Simulation summary

We ran r²SCAN+rVV10 on LaBi2 in Cmmm and found that its Vzz at the La nucleus is 2.67 ×10²¹ V/m², its ηQ(La) is 0.22, its magnitude of e²qQ/h at the La site is 13.3 MHz and its highest-frequency La NQR line is 2.84 MHz.

When SnPd3La2Ge4 in P-4m2 is calculated with DFT-r2SCAN, the La 5d projected DOS at the Fermi level (states/eV per La atom) is 0.38, the La 4f projected DOS at the Fermi level (states/eV per La atom) is 0.070, the Pd 4d projected DOS at the Fermi level (states/eV per Pd atom) is 0.18, the Sn 5s projected DOS at the Fermi level (states/eV per Sn atom) is 0.047, the Sn 5p projected DOS at the Fermi level (states/eV per Sn atom) is 0.13 and the Ge 4s projected DOS at the Fermi level (states/eV per Ge atom) is 0.040.

When YSc2Pt in Cmcm is calculated with DFT-r2SCAN, the Vzz at the Y nucleus is -8.47 ×10²¹ V/m², the ηQ(Y) is 0.07, the Vzz at the Sc nucleus is 1.77 ×10²¹ V/m², the ηQ(Sc) is 0.25, the magnitude of e²qQ/h at the Sc site is 9.42 MHz and the highest-frequency Sc NQR line is 2.01 MHz.

We ran DFT-r2SCAN on Cr5InSe8 in C2/m and found that its ⟨V_Bader⟩(In) is 30.6 Å^3, its ⟨V_Bader⟩(Cr) is 10.7 Å^3 and its ⟨V_Bader⟩(Se) is 27.4 Å^3.

We ran DFT-r2SCAN on Sn2PdNiLa in P4/nmm and found that its magnitude of e²qQ/h at the Ni site is 5.02 MHz, its highest-frequency Ni NQR line is 2.51 MHz, its Vzz at the Pd nucleus is 0.84 ×10²¹ V/m², its ηQ(Pd) is 0.00, its magnitude of e²qQ/h at the Pd site is 13.4 MHz and its highest-frequency Pd NQR line is 4.02 MHz.

We ran r²SCAN+rVV10 on InZnBa2N in P21/m and found that its ε″ (interband, 3 eV) is 6.2 and its ε″ (interband, 5 eV) is 4.8.

We ran DFT-r2SCAN on Ag3Ba4 in R-3m and found that its ε″ (interband, 0.5 eV) is 67, its ε″ (interband, 0.75 eV) is 29, its ε″ (interband, 1 eV) is 21, its ε″ (interband, 1.25 eV) is 11, its ε″ (interband, 1.5 eV) is 7.3 and its ε″ (interband, 2 eV) is 3.0.

When Cd2SrK2S4 in C2/m is calculated with r²SCAN+rVV10, the magnitude of e²qQ/h at the Sr site is 59.6 MHz, the highest-frequency Sr NQR line is 9.92 MHz, the Vzz at the Cd nucleus is -7.81 ×10²¹ V/m² and the ηQ(Cd) is 0.53.